{"compound": "4H-carborundum", "system": "Be-As pair (BeSi–AsSi), 4H polytype, charge 0, spin 1/2, on the hexagonal site of Si and the quasi-cubic site of Si, about C1 symmetry, nucleus: Si with 4 C at 1.86 to 1.90 Å, 1.86 Å from the atom with the most spin, the 3rd highest in isotropic coupling's size of 3 such", "method": "DD-PBE0 on HSE06 geometries", "remark": "the isotropic part lacks core polarization", "isotropic part of the ²⁹Si hyperfine tensor [MHz]": 22.4, "anisotropic HF interaction constant b for ²⁹Si (defined by A∥ = a + 2b) [MHz]": 0.42}